First-principles data

HSE06 predicts that interstitial O near the SiO<sub>2</sub>/Si(001) interface under 1.5% biaxial tensile strain (0.5 Å into the Si from interface 1, bonded to 2 Si at charge 0) (remark: one site in one model; shallow levels aren't counted; includes a wider rearrangement of the stack; the defect moves or rebonds away from this site) has a charge state stable for all Fermi levels in the Si band gap of 0.00 e.